DFT results

DD-r²SCAN predicts that a substitutional Pd impurity at the Hf site in monoclinic hafnium oxide in #14 (spin magnetic moments of 1 and 0 μB in charge states -3 and -4, respectively) (remark: it has rearranged away from the named sites) has a ΔQ (-3/-4) of 12.91 amu^½ Å and a max. atomic displacement, -3/-4 of 1.10 angstrom.